DFT results

With DFT (r2SCAN), we obtain for bcc Co a net spin moment of 1.9 Bohr magnetons per atom. As measured, Co (Im-3m) has a saturation moment per atom of 1.41 μB (bcc). Calculations on Sc2TiAlO6 [P4/mmm, tetragonal] with MACE-MPA-0 (machine-learned potential) (remark: without LO-TO splitting) yield a highest optical phonon frequency at Γ of 734 cm⁻¹. With MACE-MPA-0 (machine-learned potential), we obtain for SrNb3C6 [R3m, rhombohedral] a wavenumber of the lowest-lying optical phonon at the Brillouin zone centre (negative if imaginary) of 96.15 cm⁻¹. With DFT-PBE, we obtain for Sr3ZrTi2O9 [P4/mmm, tetragonal] ((001) plane strained biaxially by +2.4%) a cell volume per atom of 14 Å³ per atom. With DFT-PBEsol, we obtain for Ga8P3NAs4 [R3m, rhombohedral] ((0001) plane strained biaxially by -0.75%) a strain energy Es of 1.300 meV atom⁻¹ and an avg. in-plane stress (+ = tension) of -1.398 GPa. Calculations on ordered Hf0.25Zr0.75O2 [P-42m, tetragonal] with RPBE yield an electron effective mass of 0.83 mₑ. With PW91, we obtain for rocksalt AlN (at a pressure of 6 GPa) an electron effective mass of 0.39 mₑ. With AM05, we obtain for MgPd3 [Cmmm, orthorhombic] (remark: doubtful) a mean Fermi speed of 3.861 10⁵ m/s. With DFT-PBEsol, we obtain for CsPbI3 [Pm-3m, cubic] a calculated lowest direct bandgap of 1.182 eV. With PET-OMat-S (machine-learned potential), we obtain for AlBN2 [R3m] (+2% biaxial strain in the (0001) plane) a strain energy Es of 10.71 meV atom⁻¹ and an avg. in-plane stress (+ = tension) of 9.926 GPa. Calculations on a two-dimensional crystal of TiSnSe4 (in-plane strain: +1.2%, biaxial) with DFT (LDA) yield a strain energy Es of 2.812 meV atom⁻¹ and an average in-plane stress (tensile positive) of 0.958 N/m. With DFT (LDA), we obtain for cubic SrHfO3 (at a pressure of 9 GPa) (remark: doubtful) a hole effective mass mh* harmonically averaged over directions of 1.238 mₑ. Calculations on SnPbSTe [Pmn21, orthorhombic] ((010) plane strained biaxially by -1%) with rev-vdW-DF2 (remark: doubtful: the gap is so narrow that the bands may be crossed or inverted) yield a calculated lowest direct bandgap of 0.662 eV. With LAK, we obtain for Ti4CrN5 [I4/m, tetragonal] a net spin moment of 0.2 Bohr magnetons per atom. With DFT-PBE, we obtain for Er2Ni4GaSi3 [P4mm, tetragonal] an enthalpy of formation of -0.8 eV atom⁻¹. With DFT-PBE, we obtain for a two-dimensional crystal of SrSbSe2Cl a calculated Eg of 0.4 eV. Calculations on PdNi3Si4 [Pm, monoclinic] ((001) plane strained biaxially by -3%) with PET-OMat-S (machine-learned potential) yield a strain energy Es of 17.87 meV atom⁻¹ and an avg. in-plane stress (+ = tension) of -7.360 GPa. With DFT-PBE, we obtain for WC2 [P63/mmc, hexagonal] a calculated Eg of 0.0 eV. Calculations on Fe2CoNiB2 [Fmm2] (+2.25% biaxial strain in the (001) plane) with PET-OMat-S (machine-learned potential) yield a cell volume per atom of 9 Å³ per atom. Calculations on ordered Ga0.5Al0.5Sb [P-4m2, tetragonal] ((001) plane strained biaxially by -3%) with DFT-PBE yield a cell parameter a of 4.275 angstrom, a lattice parameter c of 6.371 angstrom, a density of 4.853 g cm⁻³, a ⟨dNN⟩ of 2.664 angstrom, a shortest Al nearest-neighbour distance of 2.668 angstrom and a longest Al–neighbour distance in the first coordination sphere of 2.668 angstrom. With PET-MAD-S 1.6 (machine-learned potential), we obtain for GeSi5N8 [I-4] an enthalpy of formation of -1.0 eV atom⁻¹. Calculations on ScCu2InO4 [P-3m1, trigonal] ((0001) in-plane biaxial strain of +2%, no out-of-plane cell relaxation) with MACE-MPA-0 (machine-learned potential) (remark: without LO-TO splitting) yield a highest optical phonon frequency at Γ of 654 cm⁻¹. With PBE+D3(BJ), we obtain for ordered AlTe0.5Se0.25S0.25 [P3m1, trigonal] an electron effective mass of 0.60 mₑ. Calculations on Zn3PSb [Pmm2, orthorhombic] ((001) in-plane biaxial strain of +2.4%, no out-of-plane cell relaxation) with DFT (LDA) (remark: doubtful) yield a strain energy Es of 10.81 meV atom⁻¹. With r2SCAN+rVV10, we obtain for SnPt3SSe7 [P3m1, trigonal] ((0001) plane strained biaxially by +2.4%) an average DOS within approximately ±0.4 eV of the Fermi level of 0.190 states/eV per atom. With DFT-PBE, we obtain for PbAl2HfO6 [P4/mmm, tetragonal] (remark: without LO-TO splitting) a highest optical phonon frequency at Γ of 823 cm⁻¹. With DFT-PBEsol, we obtain for Fe3Co2Pd [P-3m1, trigonal] an average DOS within approximately ±0.2 eV of the Fermi level of 1.063 states/eV per atom, a degree of spin polarisation around EF of -74.02 % and a highest spin moment of any atom of 2.775 Bohr magnetons. With PBE+D3(BJ), we obtain for ordered GaSe0.75S0.25 [R3m, rhombohedral] ((0001) plane strained biaxially by -0.8%) a strain perpendicular to the (0001) plane of 0.485 %. With DFT (LDA), we obtain for YIn3N4 [Pm-3m, cubic] a bulk modulus B0 of 177 GPa. Calculations on MnFeCr4O8 [Imm2, orthorhombic] with DFT (r2SCAN) yield a net spin moment of 0.1 Bohr magnetons per atom. Calculations on NiV2S4 [C2/m, monoclinic] (shear strain of +1.12% between the [100] and [010] directions) with DFT-PBE yield a calculated Eg of 0.0 eV. With DFT-PBEsol, we obtain for MoSnS4 [P-4m2, tetragonal] a density of 5.076 g cm⁻³, a ⟨dNN⟩ of 2.529 angstrom, a cell parameter a of 4.269 angstrom, a lattice parameter c of 6.154 angstrom and an average distance from the Mo site to its 4 nearest neighbors of 2.431 angstrom.